At the PBEsol level, Al3PAs2 (P6_3mc) (-2% uniaxial strain along [1-100]) (remark: without LO-TO splitting) shows a highest phonon wavenumber at q = 0 (without LO–TO splitting) of 449 1/cm.